Simulation summary

1. amorphous MgSiO3, reaction Si-O + HF → Si-F + H-O of one molecule with one Si-O bond, at one 1.61 Å bond picked as typical, with the attacked Si bonded to 4 O, and the leaving O to 2 Si and 1 Mg at angles of 126° and 130° to the bond: r²SCAN+rVV10 (remark: barely checked against measurements; a learned potential made the glass; other bonds change too; probably about 0.2 eV too low, to judge by coupled cluster on molecules; the search is unsure in glasses with a metal; includes the molecule's move from another atom, where it may react more easily; the attacked bond doesn't fully break; a higher saddle may lie on the way) activation barrier (from the molecule's lowest state beside the bond) 1.47 eV
2. gas-phase dissociative ionization e⁻ + GaMe2(GeH3) → GaMe(GeH3)⁺ + CH3 + 2 e⁻: PBE0-D3(BJ)//ωB97X-D3(BJ) (remark: not checked against measurements) thermochemical threshold energy at 0 K 9.09 eV
3. HCl on the (0001) face of β-Si3N4 with surface densities of 6.0 nm⁻² Cl and 6.0 nm⁻² NH, 0.67 intact molecules per nm²: HSE06-D3//r²SCAN+rVV10 (remark: not checked against measurements) adsorption energy (negative if bound) -0.18 eV
4. O vacancy with added H and F near the a-SiO2/a-InGaZnO4 interface (model 2), z = 1.2 Å into amorphous InGaZnO4, with z = 0 at interface 1: DFT (r2SCAN) (remark: one site in one model; this method missed its lab check) O-H bond length (charge state +2) 0.970 Å, harmonic O-H stretch wavenumber (charge state +2) 3638 cm-1, anharmonic O-H stretch wavenumber (charge state +2) 3426 cm-1, harmonic O-D stretch wavenumber (charge state +2) 2649 cm-1, anharmonic O-D stretch wavenumber (charge state +2) 2537 cm-1
5. the aqueous cleavage of the Ge-Ge bond of GeH(GeH3)(OH)-GeH3 (a cluster model of germanium) by OH⁻, 3 further explicit waters, etchant at 1 mol/L, associative path: PBE0-D3(BJ)/SMD//B3LYP-D4 (remark: this method missed its lab check) Gibbs energy of the reactant complex relative to the separated reactants (25 °C) 11.8 kJ/mol, Gibbs energy of the first transition state relative to the separated reactants (Ge-O forms and H transfer, 25 °C) 43.3 kJ/mol, Gibbs energy of the first intermediate relative to the separated reactants (adduct, 25 °C) 38.9 kJ/mol, Gibbs energy of the second transition state relative to the separated reactants (Ge-Ge breaks, 25 °C) 74.3 kJ/mol, Gibbs energy of the second intermediate relative to the separated reactants (with the bond broken and a new group on the center, 25 °C) 61.1 kJ/mol, Gibbs energy of the third transition state relative to the separated reactants (H transfer, 25 °C) 76.5 kJ/mol
6. Σ9 (552)/(-1-12)[1-10] asymmetric tilt grain boundary in CsCl-type RuAl: r²SCAN + Landauer transport (remark: this method missed its lab check on pure metals' clean boundaries) specific resistance 1.44 fΩ m², mean electron reflection probability (incident from the (552) grain) 66.5 %, mean electron reflection probability (incident from the (-1-12) grain) 66.3 %, Landauer conductance per area 0.4611 ×10¹⁵ S/m²
7. hydroxylated m-HfO2(-111) surface (OH coverage: 2.3 nm⁻² terminal, 2.3 nm⁻² bridging), band of the O-H stretch of hydrogen-bonded OH bonded to two Hf (one mode per cell) at the reacting site after the step O-H* + HfBr4 → O-HfBr3* + HBr, 1.3 nm² supercell: rev-vdW-DF2 (remark: not checked against measurements; the product may have lower forms) infrared intensity (per cell, field normal to the surface) 23 km/mol
8. CH3Cl adsorbed on Si-terminated tetragonal WSi2(112): detailed balance with unit sticking on optB88-vdW//rev-vdW-DF2 (remark: the same calculation in rev-vdW-DF2 missed its lab check on binding energies) log10 of the desorption rate constant in s⁻¹ (200 °C) 10.7, log10 of the desorption rate constant in s⁻¹ (300 °C) 11.2, log10 of the desorption rate constant in s⁻¹ (400 °C) 11.6
9. single ruthenium adatom at a B step with a triangular microfacet on Ru(0001), with Sb in every third edge site: DFT (PBEsol) (remark: the same calculation in r2SCAN+rVV10 missed its lab check on metal adatoms; the adatom is metastable, as it's lower once it enters or rearranges the surface; functionals disagree on its spin; the added element's arrangement is assumed) adsorption energy at the step's foot, from the free atom (negative if bound) -6.799 eV
10. wet-etch step in which aqueous HF2⁻ breaks the Si-O bond of the SiO2 cluster model Si(OSiH3)(OH)2-OSiH3, associative attack at 1 molar etchant, with 3 more water molecules included explicitly: ωB97M-V/SMD//B3LYP-D4 (remark: this method missed its lab check) Gibbs energy barrier at 25 °C (largest rise from the reactants or any minimum reached first) 46.6 kJ/mol, log10 of the Eyring rate per bond in s⁻¹ (25 °C, 1 mol/L of etchant) 4.6, log10 of the second-order Eyring rate constant per bond in L mol⁻¹ s⁻¹ (25 °C, dilute limit) 4.6
11. gas-phase reaction SnH3(OMe) → SnH3 + OMe: a collision-limit estimate on CCSD(T)//PBE0-D3(BJ) (remark: not checked against measurements) log10 of an upper bound on the high-pressure rate constant in s⁻¹ (200 °C) -18.1, log10 of an upper bound on the high-pressure rate constant in s⁻¹ (300 °C) -11.9, log10 of an upper bound on the high-pressure rate constant in s⁻¹ (400 °C) -7.5
12. PbSnO3 with the perovskite structure, R3c structure at its equilibrium lattice parameters: r²SCAN+rVV10 (remark: not checked against measurements) share of O in the valence band edge 0.74, share of Pb in the valence band edge 0.24, share of Sn in the conduction band edge 0.52, share of O in the conduction band edge 0.44
13. amorphous In-Ga-O with In:Ga = 2:1, O atom (bonded to 2 In and 1 Ga; 3.67 Å from the defect) at an O vacancy (charge +2; the missing O was bonded to 1 In and 2 Ga; nearest metals Ga at 2.1 Å, In at 2.4 Å, Ga at 2.6 Å, In at 3.3 Å and In at 3.3 Å): DFT (r2SCAN) (remark: such values missed their lab check; a learned potential made the glass) quadrupole coupling C_Q of ¹⁷O 4.34 MHz, field-gradient asymmetry η 0.25
14. Cl in place of an interfacial Al atom in the RuAl(110)/Ti(0001) coincidence cell, Al site, d = 0.4 Å from interface, 1.26 nm²/solute atom, surface cells 10:18, twist θ = 5.3°, ε(Ti) = -2.2% and -4.2%: DFT (r2SCAN) (remark: not checked against measurements; an idealized interface, with no sites tried inside the Ti) segregation energy from a substitutional site in bulk RuAl (negative if bound) -1.23 eV
15. Ruddlesden-Popper Sr5Ti4O13, (001) film clamped to the lattice of SrMoO3, space group Cmc21, the ideal Ruddlesden-Popper cell's axes a ≤ b, single domain at 0 K and fixed strain: DFT-LDA (remark: the same calculation in r2SCAN+rVV10 missed its lab check; the cell is polar, so this may be a frozen ferroelectric's response) mean static permittivity 88.9, static permittivity normal to the film 34.5, static permittivity along a 116, static permittivity along b 116, static permittivity along c 34.5
16. F2/OH:4H-SiC(0001), with each top-layer Si bonded to a single OH, 1.02 intact molecules per nm²: r²SCAN+rVV10 (remark: an idealized termination; at best metastable, as a reacted form is lower in r2SCAN+rVV10) shortest nonbonded distance from adsorbate F to surface O 2.36 Å, largest change in F-F bond length on adsorption 0.027 Å
17. gas-phase ion-pair formation e⁻ + SiMe2(OMe) → SiMe2⁺ + OCH3⁻ + e⁻: PBE0-D3(BJ)//ωB97X-D3(BJ) (remark: not checked against measurements) thermochemical threshold energy at 0 K 9.93 eV
18. the product complex of the gas-phase ligand exchange WF6 + AlH3 → WHF5 + AlH2F, singlet: ωB97M-V//ωB97X-D3(BJ) (remark: not checked against measurements) enthalpy at 298 K relative to the separated reactants -179.6 kJ/mol
19. Zr + Tc system (two neutral atoms in free space), lowest electronic state found, head-on collision, vs. center-of-mass energy: scalar-relativistic PBE0 (remark: not checked against measurements) distance of closest approach (at 1000 eV) 0.665 Å, distance of closest approach (at 3000 eV) 0.4726 Å
20. oxygen adatom on free-standing monolayer hexagonal BN: hybrid DFT (HSE06) (remark: not checked against measurements) formation energy when neutral (from O2 gas) 1.34 eV
21. adsorbed rhodium cluster of 6 atoms on the clean Ti-terminated TiN(111) surface, non-reacted adsorption configuration: RPBE (remark: the same calculation in r2SCAN+rVV10 missed its lab check; a larger cell may hold a lower, longer shape; the slab's magnetism may be an artefact) energy of the heaped or upright form less the flat-lying form 3.30 eV
22. AlMe2(OiPr) adsorbed on bare AlN(10-10), 0.59 intact molecules per nm²: HSE06-D3//r²SCAN+rVV10 (remark: not checked against measurements; counts from the monomer, though the vapour can be largely dimers; at best metastable, as a reacted form is lower in r2SCAN+rVV10) adsorption energy (negative if bound) -4.35 eV
23. H-doped SnO2 (P42/mnm, 1.04% of O sites substituted, 5.7×10²⁰ cm⁻³), neutral dopants in a periodic supercell, undoped r2SCAN lattice parameters, without SOC: TASK on r²SCAN geometries (remark: the same calculation in HSE06 missed its lab check) calculated change in the band gap (undoped host with as many electrons in jellium) -0.010 eV, rise of the absorption edge (undoped host with as many electrons in jellium) 0.949 eV, optical effective mass (undoped host with as many electrons in jellium) 0.357 m_e, unscreened plasma energy (undoped host with as many electrons in jellium) 1.49 eV
24. IrSi (iridium monosilicide) in Pnma, O atoms randomly occupying interstitial sites, defect-to-lattice-site ratio 6.0:100, frozen ions, orientationally averaged: r²SCAN + Kubo-Greenwood on PBEsol geometries (remark: not checked against measurements; the true value may be far higher, owing to localization; part may come from the host's own distortion) residual resistivity 305 μΩ cm, residual resistivity per defect concentration 51 μΩ cm per % of sites
25. Mo(110) with adsorbed Mo(C2H5)F4: rev-vdW-DF2 (remark: some starts fell apart, so it may be short-lived) Mo-H bond length within the adsorbate 2.10 Å, C-C bond length within the adsorbate 1.53 Å, longest Mo-F bond length within the adsorbate 2.09 Å
26. clean W(110) surface, bis(cyclopentadienyl)dihydridomolybdenum adsorbed on a full inhibitor layer of acetylacetone (enol) (bound by Hacac → C5H7O2* + ½ H2; 2.7 per nm²), less one molecule per cell,, 1.48 nm² surface unit cell: optB88-vdW//r²SCAN+rVV10 (remark: not checked against measurements) molecular adsorption energy (negative if bound) -1.89 eV
27. the gas-phase dissociative ionization e⁻ + NbEtCl4 → NbCl4⁺ + C2H5 + 2 e⁻: ωB97M-V//ωB97X-D3(BJ) (remark: not checked against measurements) thermochemical threshold energy at 0 K 9.39 eV
28. Al adatom on free-standing monolayer InSe: hybrid DFT (HSE06) (remark: the defect holds the carrier little better than the perfect sheet does; such values missed their lab check) transition level above valence band (+2/+1) -0.26 eV, transition level below conduction band (+2/+1) 2.53 eV, transition level relative to the vacuum level (+2/+1) -6.70 eV
29. NiAl (nickel monoaluminide) in Pm-3m, step running along the [1-10] direction on the (110) facet, single-height step on vicinal (3 3 -1) with 8.6 Å wide terraces, no reconstruction, PBEsol lowest-energy edge at midpoint chemical potentials, minimum coordination number 7 at Al, 0.5 extra Al atoms per repeat unit with respect to the bulk and terraces: DFT (PBEsol) lowering of the step energy by relaxation (per period) 41 meV, number of missing neighbours per period (within 2.98 Å, beyond the terraces') 4, step period 4.05 Å, step height 2.02 Å
30. In-Ga-Zn oxide (amorphous, 1:1:4 metal atomic ratio), O atom (bonded to 1 In and 2 Zn; 3.47 Å from the defect) at interstitial H (charge +1; as a hydroxyl; nearest metals Zn at 2.4 Å, Zn at 2.4 Å, Zn at 2.5 Å, Zn at 2.7 Å and Zn at 2.8 Å): DFT (r2SCAN) (remark: such values missed their lab check; a learned potential made the glass) quadrupole coupling C_Q of ¹⁷O 3.79 MHz, field-gradient asymmetry η 0.70
31. hydroxylated monoclinic ZrO2(-111), with 2.3 terminal OH, 2.3 bridging OH and 2.3 H2O per nm²: HSE06//r²SCAN+rVV10 (remark: a thin slab's edges, which may be those of its other face) valence band maximum relative to the vacuum level -7.36 eV, conduction band minimum relative to the vacuum level -1.85 eV
32. InGaZnO4 (amorphous, quench rate = 3 K/ps), In atom (bonded to 5 O; 3.17 Å from the defect) at an O vacancy holding two H (charge 0; as two H on metals; the missing O was bonded to 1 In, 1 Ga and 1 Zn; nearest metals Zn at 2.1 Å, In at 2.1 Å, Zn at 2.7 Å, Ga at 3.0 Å and Ga at 3.1 Å): DFT (r2SCAN) (remark: not checked against measurements; a learned potential made the glass; with the core hole its sign may differ) initial-state In 1s binding-energy shift (relative to its element's mean in the defect-free film) -0.08 eV, initial-state In 1s binding-energy shift (relative to the same atom without the defect) -0.03 eV